{"formula": "amorphous SiO2 with 4.1×10¹⁴ OH/cm²", "case": "reaction O-H* + Ru(EtCp)2 → O-Ru(EtCp)* + EtCpH (Ru(EtCp)2 = bis(ethylcyclopentadienyl)ruthenium) at a full inhibitor layer of phenylphosphonic acid (bound by PhPO3H2 + OH* → PC6H6O3* + H2O; 3.4 per nm²), less one molecule per cell,, 1.45 nm² cell, gas at 10 Pa", "xc": "transition-state theory on HSE06-D3(BJ)//r²SCAN+rVV10", "remark": "not checked against measurements; from a constrained structure, not a true saddle; one patch of a glass that a learned potential made; the separated products may be too high; the slab has a lower form; with estimated vibrations", "log10 of the net rate per site in s⁻¹, ignoring competing reactions (150 °C)": -25.3, "log10 of the net rate per site in s⁻¹, ignoring competing reactions (250 °C)": -21.1, "log10 of the net rate per site in s⁻¹, ignoring competing reactions (350 °C)": -18.3}